DFT results

InAlP2 [Ima2] | GGA-PBEsol | atomic volume 22.8 A^3/atom
ruthenium iron telluride (RuFeTe₄) [P2/m, No. 10] | LDA | atomic volume 21.0 A^3/atom
Fe2CoPt [R3m] | GGA-PBE | atomic volume 12.9 A^3/atom
BiSbSeTe₂ [R3m, No. 160], at 3 GPa | PET-MAD-S 1.6+D3(BJ) (machine-learned potential) | atomic volume 29.5 A^3/atom